HSEsol predicts that a substitutional Pt impurity at the Pd site in VPd2Ag (P4/mmm) (1 in 16) has an electronic density of states near the Fermi level (within about 0.4 eV) of 0.605 states/eV per atom.
DFT (r2SCAN) gives the (110) surface plane of LaSc5Rh4 (P4/mmm) (9.1 Å film) an E_vac − EF of 3.6 eV.
DFT (r2SCAN) predicts that the (110) surface plane of NbRu3Ge2 (P4/mmm) (6.3 Å film) has an E_vac − EF of 4.5 eV.
DFT (r2SCAN) predicts that a substitutional Ta impurity at the Zr site (8-fold site) in Zr5Pb3Te (P63/mcm) (1 in 20) has an electronic density of states near the Fermi level (within about 0.4 eV) of 0.492 states/eV per atom.